Calculated properties

bare θ-TaN(0001), ending in Ta, surface Ta atom (bonded to 3 N, and to Cl and Mo of the adsorbate; level with the adsorbate-free surface's top heavy atom) beside reacted MoCl5 (split into Cl2Mo (on Ta) and 3 × Cl (on Ta)), coverage 1.12 per nm² by r2SCAN ΔSCF on r2SCAN+rVV10 geometries (remark: its lab check passed, but had no case like this; the surface is metastable, as it has a lower form; other products may be lower) → core-level Ta 4f7/2 binding-energy shift (relative to the substrate's own line) -0.96 eV, initial-state part of the Ta 4f7/2 shift (relative to the substrate's own line) -0.69 eV, final-state (screening) part of the Ta 4f7/2 shift (relative to the substrate's own line) -0.27 eV